Calculated properties

[hybrid DFT (HSE06)] Zr10AlSn5 in C2/m, monoclinic, close dopant pair (remark: doubtful: it includes the strain energy of another functional's geometry): energy change ΔE on forming the pair from isolated defects = -0.021 eV
[DFT (PBEsol)] Y25Sb5Se18Cl2 in P1, triclinic, intermediate pair configuration (remark: doubtful: the reference from which the result counts may be unsound): energy change ΔE on forming the pair from isolated defects = -0.081 eV
[MACE-MPA-0+D3(BJ) (machine-learned potential)] In7PbO12 in P1, triclinic, intermediate pair configuration: energy change ΔE on forming the pair from isolated defects = 0.078 eV
[r²SCAN+D3(BJ)+SOC] Al16P10SiAs5 in Cc, monoclinic, well-separated dopants (remark: doubtful: it includes the strain energy of another functional's geometry): energy change ΔE on forming the pair from isolated defects = -0.067 eV
[r²SCAN+rVV10] Co3Ni2ZnSi9 in C2, monoclinic, intermediate pair configuration (remark: doubtful: it includes the strain energy of another functional's geometry): energy change ΔE on forming the pair from isolated defects = 0.161 eV
[PET-OMat-S (machine-learned potential)] Nb11ReAl4 in P1, triclinic, intermediate pair configuration: energy change ΔE on forming the pair from isolated defects = 0.161 eV
[PET-OMAD-S (machine-learned potential)] Zr10Ti2PdIn3 in P4mm, middle pair: energy change ΔE on forming the pair from isolated defects = -0.342 eV
[DFT (r2SCAN)] Zn4NiP7 in P1, triclinic, well-separated dopants (remark: doubtful: the reference from which the result counts may be unsound): energy change ΔE on forming the pair from isolated defects = -1.112 eV
[DFT (LDA)] Ag4Cu4Ti2SeS7 in Cm, monoclinic, intermediate pair configuration (remark: doubtful: it includes the strain energy of another functional's geometry): energy change ΔE on forming the pair from isolated defects = -0.026 eV
[r²SCANh] Sr2In4O7N in P1, triclinic, well-separated dopants (remark: doubtful: it includes the strain energy of another functional's geometry): energy change ΔE on forming the pair from isolated defects = 0.026 eV
[HSE03] Hf9In2Ga25 in C2/m, close pair (remark: doubtful: it includes the strain energy of another functional's geometry): energy change ΔE on forming the pair from isolated defects = -0.008 eV
[PET-MAD-S 1.6 (machine-learned potential)] Cr16Si2Al9 in Fmm2, orthorhombic, well-separated dopants: energy change ΔE on forming the pair from isolated defects = 0.063 eV
[hybrid DFT (HSE06)] Ba7LaBi2Se4 in Pm, monoclinic, close dopant pair (remark: doubtful: it includes the strain energy of another functional's geometry): energy change ΔE on forming the pair from isolated defects = -0.189 eV
[HSE12s] Mg2FeCu7In2 in P21, monoclinic, intermediate pair configuration (remark: doubtful: it includes the strain energy of another functional's geometry): energy change ΔE on forming the pair from isolated defects = -0.409 eV
[r²SCAN+SOC] Hf6Zn5CoN2 in Cm, monoclinic, close dopant pair (remark: doubtful: it includes the strain energy of another functional's geometry): energy change ΔE on forming the pair from isolated defects = 0.185 eV
[rVV10] CdIn7Se8 in P-6m2, close pair (remark: doubtful): energy change ΔE on forming the pair from isolated defects = -0.097 eV